crystal & symmetry & functional & result \\
\hline
orthorhombic ZrNbAs & Pmmn, no. 59 & DFT-r2SCAN & mean Bader charge (Zr) 1.31 e; mean Bader charge (Nb) 0.43 e; mean Bader charge (As) -1.74 e \\
monoclinic RbTl$_2$MoBr$_6$ & P2$_1$/c, no. 14 & r2SCAN+U+rVV10 & mean Bader charge (Rb) 0.85 e; mean Bader charge (Tl) 0.69 e; mean Bader charge (Mo) 1.56 e; mean Bader charge (Br) -0.63 e \\
monoclinic CrIrSe$_4$ & P2$_1$/c, no. 14 & DFT-r2SCAN & mean Bader charge (Cr) 1.18 e; mean Bader charge (Ir) 0.28 e; mean Bader charge (Se) -0.36 e \\
rhombohedral CrHf$_3$Se$_8$ & R-3m, no. 166 & r2SCAN+rVV10 & mean Bader charge (Cr) 1.25 e; mean Bader charge (Hf) 2.06 e; mean Bader charge (Se) -0.93 e \\